Calculated properties

crystal  space group  case  method  result
IBr3  #2  under an applied pressure of 1 GPa  r²SCAN+D3(BJ)  hole mass (harmonic mean over directions) 1.686 m_e
Na2AlH5  #123  (110)-plane biaxial strain: +1.2%  AM05  hole mass (harmonic mean over directions) 0.930 m_e; energy relative to the unstrained cell 0.557 meV/atom; mean in-plane stress, positive in tension 0.588 GPa